First-principles data

| Compound | Symmetry | Case | Theory | Result |
|---|---|---|---|---|
| KNa5O3 | P4/nmm, tetragonal | ion: Na, by: vacancy | the learned potential PET-MAD (on structures that it relaxed and DFT didn't) | sodium vacancy migration energy Em (machine-learning interatomic potential) 0.22 eV |
| Na3VO4 | P-421c, tetragonal | ion: Na, by: vacancy | the learned potential PET-MAD (on structures that it relaxed and DFT didn't) | sodium vacancy migration energy Em (machine-learning interatomic potential) 0.14 eV; activation energy for sodium migration in all three dimensions by the vacancy mechanism, from a machine-learned interatomic potential 0.19 eV |